orthorhombic Y2Al3 (Fdd2, No. 43) by r2SCAN -> atomic volume 22.6 Å3/atom